First-principles data

Compound & Space group & Case & experiment & Method & Result \\
\hline
zinc-blende GaP & F-43m & - & bulk modulus = 89 GPa (cubic) & DFT (PBEsol) & bulk modulus 85 GPa \\
Mg2SnSiN4 & I-4 & +1.5% biaxial strain in the (001) plane & - & DFT (PBEsol) & strain normal to the (001) plane -2.152 % \\
Mg3Zn2CdS3Se3 & P31m & uniaxial [0001] strain of +2.4% & - & DFT (PBEsol) & volume 24 Å³ per atom \\
TiMoN2 & R-3m & pressure: 12 GPa & - & r2SCAN meta-GGA & density of states within about 0.2 eV of the Fermi level 0.485 states/eV per atom; mean Fermi velocity 5.742 10⁵ m/s \\